Calculated properties

Calculations on Au_Pb in rock-salt PbSe with r²SCAN+rVV10 yield a shortest Au–Se bond length, q = -1 of 2.45 Å and a magnitude of the Au displacement from its lattice site for defect charge -1 of 1.47 Å.